We ran r²SCAN+rVV10 on the etch step (*O)2SiF2 + SF4(g) → (*O)SiF3 + *OSF3 (SF4 breaking the Si-O back bond) on α-quartz SiO2(0001) with 9.7 geminal silanols per nm² (1.44 nm² cell) (remark: not checked against measurements) and found that its E_ads of the reactant (negative if bound) is -0.58 eV, its ΔE (separated reactants → product) is 1.32 eV and its net energy change from non-interacting reactants to product at the preferred site among those tested is 1.01 eV.
We ran ωB97M-V//r²SCAN+rVV10 on the etch step (*Si)3SiF + ClF(g) → (*Si)2SiF2 + *SiCl (ClF breaking the Si-Si back bond) on Si(111), with one F on each top Si atom (1.15 nm² cell) (remark: not checked against measurements) and found that its reactant adsorption energy before reaction (negative means binding) is -0.14 eV.